Calculated properties

At the r2SCAN meta-GGA level, the Ti(CO₃)₂ (001) surface [P2₁/c] (a half-occupied layer of O termination above C, 2 O, Ti, 2 O, C and 2 O, from the bulk band edges) shows an ionisation energy of 8.54 eV. As measured, Cu2O (Pn-3m) has an ionisation energy of 5.15 eV (photoemission threshold). At the HSE06 hybrid DFT level, the (001) surface of Cu₂O (copper oxide) [I4₁/amd] (Cu termination above O, from the bulk band edges) shows an ionisation energy of 5.65 eV.